First-principles data

- interstitial Ga in amorphous Al2O3, Fermi level at mid-gap: DD-PBE0 on r2SCAN geometries (remark: not checked against measurements; a learned potential made the glass) preferred charge state 3 e
- RuH2(CO)⁻ + CO channel of dissociative attachment to RuH2(CO)2 in the gas phase: B2GP-PLYP-D3(BJ)//ωB97X-D3(BJ) (remark: not checked against measurements) 0 K thermochemical threshold energy 0.71 eV
- gaseous Sn(allyl)Cl3, name: (allyl)trichlorotin: binary-encounter-Bethe (BEB) theory on Hartree-Fock orbitals with an ωB97M-V threshold (remark: not checked against measurements) total EI cross section (70 eV) 19.0 Å², total EI cross section (100 eV) 18.3 Å², total EI cross section (200 eV) 14.2 Å², total EI cross section (500 eV) 8.19 Å², total EI cross section (1000 eV) 4.92 Å²
- gas-phase abstraction reaction of H atoms with ZnCl2 to give ZnCl and HCl: r2SCAN-D4//ωB97X-D3(BJ) (remark: the same calculation in ωB97M-V missed its lab check on activation energies) enthalpy of activation at 298 K (doublet pathway, from separated reactants) 5.2 kJ mol⁻¹
- [Ru(H2O)6]³⁺ + C6H4N3⁻ ⇌ [Ru(C6H5N3)(OH)(H2O)4]²⁺ + H2O in water, ligand, in any protonation state: benzotriazole: r2SCAN-D4/SMD//B3LYP-D4 with no outer waters (remark: the same calculation in ωB97M-V/SMD missed its lab check; the method's mean absolute error on like measurements is 8.8 log units) log K for binding at 25 °C 29.5
- adsorbed NO on bare Rh(111), coverage 1.01 per nm², intact: rev-vdW-DF2 shortest N-Rh bond length between adsorbate and surface 2.02 angstrom
- W substituting for one Al atom at a depth of 2.4 Å in Al(111): rev-vdW-DF2 (remark: this method missed its lab check on pure metals) substitution energy of W for Al relative to bulk W and bulk Al 0.04 eV, energy of the impurity at this site relative to the same kind of site 4.7 Å deep (negative means more stable here) 0.40 eV
- hexagonal HfRuP, (11-20) top surface, current along [0001], single crystal with fully diffuse surfaces: PBEsol + a Boltzmann size-effect model (remark: not checked against measurements; its bulk resistivity comes from a calculation that missed its lab check; the lattice has imaginary phonons at 295 K in one or more functionals; the mean free path is too short for Boltzmann transport to be reliable) 295 K resistivity of a 5 nm-thick film 80.8 uOhm cm, 295 K resistivity of a 10 nm-thick film 79.2 uOhm cm, 295 K resistivity of a 20 nm-thick film 78.4 uOhm cm
- rearranged form of bare β-Si3N4(0001), after replacing 2 N by 3 O at 2.0 places per nm², reaction 2 N(surface) + 3 H2O(g) → 3 O(surface) + 2 NH3(g), 1.50 nm² cell: RPBE//r2SCAN+rVV10 (remark: not checked against measurements; a rebuilt layer, which a real surface needn't reach; its edge-sharing tetrahedra may be unusually reactive) avg. reaction energy, zero to current coverage -5.04 eV, mean differential reaction energy over the coverage step from 1.3 per nm² to this coverage -6.30 eV
- the gas-phase reaction BH2(OSiMe3) → BH2 + OSiMe3: r2SCAN-D4//PBE0-D3(BJ) (remark: not checked against measurements) bond dissociation enthalpy at 298 K 606.9 kJ mol⁻¹
- methyl-terminated amorphous SiO2 with residual OH (2.8 Si-CH3 and 1.4 OH per nm²), a model of SiOCH, TaCl5 adsorbed, 1.45 nm² cell: transition-state theory on optB88-vdW//r2SCAN+rVV10 (remark: not checked against measurements; one patch of a glass that a learned potential made; the slab may have a lower form) k_B T² d ln k_des/dT for molecular desorption at 250 °C 0.90 eV, log10 of the rate coefficient for molecular desorption in s⁻¹ at 150 °C 6.8, log10 of the rate coefficient for molecular desorption in s⁻¹ at 250 °C 8.9, log10 of the rate coefficient for molecular desorption in s⁻¹ at 350 °C 10.3, log10 of the rate coefficient for molecular desorption in s⁻¹ at 450 °C 11.2
- AlMe2Cl adsorbed on hydroxylated wurtzite ZnO(10-10), with 3.0 terminal OH, 3.0 bridging OH and 3.0 H2O per nm², coverage 0.75 per nm², intact: r2SCAN+rVV10 (remark: a bond of the surface opens) shortest Al-O bond length between adsorbate and surface 1.82 angstrom, shortest donor-H-to-acceptor distance in O-H···Cl hydrogen bonds from the surface 2.54 angstrom, largest-magnitude change in Al-Cl bond length on adsorption (signed) 0.134 angstrom, largest-magnitude change in Al-C bond length on adsorption (signed) 0.035 angstrom
- CH3C(C)CHC(CH3)CHO(ads) on Ru(10-11): rev-vdW-DF2 minimum adsorbate–surface C–Ru distance 2.02 angstrom, minimum adsorbate–surface O–Ru distance 2.12 angstrom, maximum C-C bond length within the adsorbate 1.52 angstrom, d_C–O of the adsorbed species 1.39 angstrom
- OH-terminated amorphous HfO2 (6.7 OH nm⁻²), reaction O-H* + MoCl5 → O-MoCl4* + HCl at a full inhibitor layer of butanethiol (bound by BuSH + OH* → C4H9S* + H2O; 3.3 per nm²), 1.19 nm² cell, gas at 10 Pa: transition-state theory on r2SCAN+rVV10 (remark: not checked against measurements; from a constrained structure, not a true saddle; one patch of a glass that a learned potential made; the products lie above the transition state; with estimated vibrations) log10 of the attempt frequency for reaction from the adsorbed state in s⁻¹ at 400 °C 13.2, log k (base 10, k in s⁻¹) for the surface reaction from the adsorbed state at 400 °C 0.7
- reaction Ir(EtCp)(cod)(g) + 15 HCOOH(g) → Ir(s) + 30 CO(g) + 51/2 H2(g), cod: 1,5-cyclooctadiene: CCSD(T) with measured sublimation enthalpies enthalpy change of the reaction at 298 K 22.35 eV
- the aqueous conversion of [Cu(C6H5O7)(H2O)]²⁻ (roughly tetrahedral, singlet, ligand bound by 1 alcohol OH and 2 carboxyl O, protonated at coordinated alcohol O) to [Cu(C6H5O7)(H2O)]²⁻ (T-shaped, singlet, ligand bound by 1 alcohol OH and 1 carboxyl O, protonated at coordinated alcohol O), ligand, in any protonation state: citrate: PBE0-D3(BJ)/SMD//B3LYP-D4 with no outer waters (remark: not checked against measurements) Gibbs energy change under standard-state conditions at 25 °C 5.8 kJ mol⁻¹
- *SiCl2 → *SiCl + *Cl on C54-TiSi2(111) (Si-terminated): optB88-vdW//rev-vdW-DF2 (remark: the same calculation in rev-vdW-DF2 missed its lab check; the saddle has no imaginary mode on a rigid slab; the surface itself rearranges) activation barrier relative to the adsorbed reactant 0.54 eV, saddle-point energy with respect to the gaseous reactant -1.36 eV
- bare TiN(100), N atom (bonded to 2 C and Hf, and to Ti of the surface; N-C 1.47 Å, N-Hf 2.16 Å, N-surface Ti 2.29 Å) of intact adsorbed HfCp(NMe2)3, coverage 0.86 per nm²: r2SCAN ΔSCF on r2SCAN+rVV10 geometries (remark: not checked against measurements; the hole is probably overscreened in this small cell) chemical shift ΔE_b of the N 1s core level, vacuum-referenced by adding the adsorbate-free surface's work function, relative to N bound to 2 C and Hf in an isolated HfCp(NMe2)3 molecule -0.73 eV, final-state (screening) part of the N 1s shift (relative to N bonded to 2 C and Hf in gaseous HfCp(NMe2)3, after adding the adsorbate-free surface's work function) -1.96 eV
- gas-phase dissociative ionization e⁻ + Mo(iPrCp)H2 → MoH2⁺ (rearranged) + iPrCp + 2 e⁻: B2GP-PLYP-D3(BJ)//ωB97X-D3(BJ) (remark: not checked against measurements) 0 K thermochemical threshold energy 10.64 eV
- cubic yttrium(III) oxide in Ia-3, cubic, calcium on the yttrium site (Ca_Y), on the 8a site with 6 O neighbours at a mean 2.28 Å: HSE06 (remark: a lower state may be missing; a further charge may be stable; not checked against measurements) lowest thermodynamically stable charge state -1 e
- electron-impact polar dissociation of B(NH2) gas to NH2⁻ + B⁺: PBE0-D3(BJ)//ωB97X-D3(BJ) (remark: not checked against measurements) 0 K thermochemical threshold energy 13.64 eV
- the reaction NiCl2* → NiCl* + Cl* on Ni-terminated δ-Ni2Si(100) (axes b < a < c): r2SCAN+rVV10//rev-vdW-DF2 (remark: this method puts whole depositions too far uphill) reaction energy for separately adsorbed reactants and products -0.25 eV
- low-density amorphous InGaZnO4 (4.75 g/cm³), O atom (bonded to 2 In and 1 Zn; 3.11 Å from the defect) at an O vacancy (charge 0; the missing O was bonded to 2 In and 1 Ga; nearest metals In at 1.7 Å, Ga at 1.7 Å, In at 1.8 Å, Zn at 3.4 Å and In at 3.8 Å): r²SCAN (remark: such values missed their lab check; a learned potential made the glass; the sign means little, as η is near 1) C_Q (e²qQ/h) of ¹⁷O 4.35 MHz, EFG asymmetry parameter η 0.90
- unsupported (101) nanosheet comprising 5 cationic layers of orthorhombic Pca21-Hf0.5Zr0.5O2, polar axis c, Hf and Zr in alternate planes, bare: r2SCAN+rVV10 (remark: not checked against measurements; it may have no barrier to the lower form; only metastable) interplanar spacing of cation planes 1 and 2, indexed from the surface the polarization points toward 1.343 angstrom, interplanar spacing of cation planes 2 and 3, indexed from the surface the polarization points toward 2.075 angstrom, interplanar spacing of cation planes 3 and 4, indexed from the surface the polarization points toward 1.845 angstrom, interplanar spacing of cation planes 4 and 5, indexed from the surface the polarization points toward 1.602 angstrom